Computed values

According to HSE06, a complex of a missing Zn atom and a Sn-on-Zn substitution in wurtzite ZnO (charge +2, spin 1, about Cs symmetry, nucleus: Zn with 4 O at 1.94 to 2.00 Å, 2.0 Å from the atom with the most spin, mean of 2 alike) has a CQ(⁶⁷Zn) of 16.9 MHz, a η_EFG of 0.23, a site spin magnetisation (Voronoi-cell integration) of 0.006 electrons, a local s-channel spin population (PAW-sphere projection) of -0.005 electrons, a p-orbital spin population in the atom's PAW sphere of -0.007 electrons and a d contribution to the site's PAW-sphere spin magnetisation of 0.017 electrons.